Calculated properties

BaNi2P2O8 (space group R-3), Sn substituting for P, 1 in 8 | LDA+U (remark: not the ground state) | calculated widest DOS gap near the Fermi level E$_F$ 2.670 eV | calculated occupied-unoccupied gap 0.141 eV
HfY$_2$MgO$_6$ (space group #14), neutral yttrium-site vacancy, 40-atom supercell | hybrid DFT (HSE06) | calculated widest DOS gap near the Fermi level E$_F$ 4.534 eV | calculated occupied-unoccupied gap 1.297 eV | net μ$_{spin}$ per cell 3 Bohr magnetons | maximum spin magnetic moment on a single atom 0.787 Bohr magnetons
Rb$_3$BAs$_2$ (space group #15), substitutional gallium impurity at the boron site, 25% Ga substitution | DD-RSH-CAM+SOC (remark: doubtful: differences from other cells or methods may come from unequal k-meshes, smearings or other settings) | calculated widest DOS gap near the Fermi level E$_F$ 2.514 eV | calculated occupied-unoccupied gap 2.514 eV
AlLuB$_2$O$_6$ (space group #148), substitutional chlorine impurity at the oxygen site, 1 out of 24 | DFT (PBEsol) | calculated widest DOS gap near the Fermi level E$_F$ 3.462 eV | calculated occupied-unoccupied gap 1.090 eV
spinel In$_2$HgS$_4$ | hybrid DFT (HSE06) | calculated widest DOS gap near the Fermi level E$_F$ 1.458 eV | calculated occupied-unoccupied gap 1.458 eV [experiment: band gap 2.0 eV (spinel, 300 K, direct, optical)]
Ti$_2$Mg$_2$SrO$_7$ (space group #44), neutral oxygen-site vacancy (next to 1 Mg and 2 Ti), 24-atom supercell | hybrid DFT (HSE06) (remark: doubtful: the moment doesn't fit the electron count, so bands are partly filled on this k-mesh) | calculated widest DOS gap near the Fermi level E$_F$ 2.428 eV | calculated occupied-unoccupied gap 0.000 eV | net μ$_{spin}$ per cell 1.5 Bohr magnetons | maximum spin magnetic moment on a single atom 0.334 Bohr magnetons
AlGa$_3$N$_3$P (space group #6) | revPBE0 | calculated widest DOS gap near the Fermi level E$_F$ 1.512 eV | calculated occupied-unoccupied gap 1.512 eV
Al$_2$Ga$_3$P$_3$Sb$_2$ (space group #8), neutral interstitial copper, 30-atom supercell | hybrid DFT (HSE06) | calculated widest DOS gap near the Fermi level E$_F$ 0.461 eV | calculated occupied-unoccupied gap 0.000 eV
Al$_2$Ga$_3$P$_2$Sb$_3$ (space group #8), neutral phosphorus-on-antimony antisite (site 1 of 3), 30-atom supercell | B1WC | calculated widest DOS gap near the Fermi level E$_F$ 1.384 eV | calculated occupied-unoccupied gap 1.384 eV
MgCd3Se4 (space group P-43m), P substituting for Se, 1 in 16 | DFT (LDA) | calculated widest DOS gap near the Fermi level E$_F$ 0.761 eV | calculated occupied-unoccupied gap 0.000 eV
SnCd$_2$O$_4$ (space group #55), substitutional rhodium impurity at the cadmium site, 1 out of 8 | hybrid DFT (HSE06) (remark: doubtful) | calculated widest DOS gap near the Fermi level E$_F$ 1.059 eV
RbSnSe2S (space group P-1) | PBEsol+D3(BJ) | calculated widest DOS gap near the Fermi level E$_F$ 1.140 eV | calculated occupied-unoccupied gap 1.140 eV